UCu4Al8 (I4/mmm): theory against experiment

Density. Calculations give 6 g/cm³ with r2SCAN and 6.078 g/cm³ with PBEsol. Measurements give 5.89 g/cm³ (CeMn4Al8 type, pycnometry).

Lattice constant c. Calculations give 5.062 Å with PBEsol. Measurements give 5.104 Å (CeMn4Al8 type).

Lattice constant a. Calculations give 8.742 Å with PBEsol. Experiment gives 8.763 Å (CeMn4Al8 type).